{"formula": "AlGa3SbP3", "sg": "R3m, #160", "xc": "GW (G₀W₀@PBEsol)", "computed VBM–CBM gap [eV]": 0.93}
{"formula": "Ag2CuSn", "sg": "Pm", "xc": "PBE", "density of states N(E) averaged over approximately EF ± 0.2 eV [states/eV per atom]": 0.284}
{"formula": "Ru4Ge3Pb", "sg": "R3, #146", "xc": "PET-MAD-S 1.6+D3(BJ) (machine-learned potential)", "formation enthalpy [eV atom⁻¹]": -0.04}
{"formula": "cesium sulfide", "sg": "P63/mmc, #194", "case": "on the lattice of Cs2Se", "xc": "PBE+D3", "polycrystalline shear modulus in the Voigt-Reuss-Hill approximation [GPa]": 5.63, "Hill-averaged Young's modulus [GPa]": 14.45, "elastic tensor component C11 [GPa]": 20.12, "elastic tensor component C12 [GPa]": 14.73, "elastic tensor component C13 [GPa]": 4.40}